DFT results

compound	symmetry	theory	remark	density of states within about 0.2 eV of the Fermi level [states/eV per atom]	mean Fermi velocity [10⁵ m/s]
CdYAuGa	F-43m, No. 216	M11-L	doubtful	0.339	6.636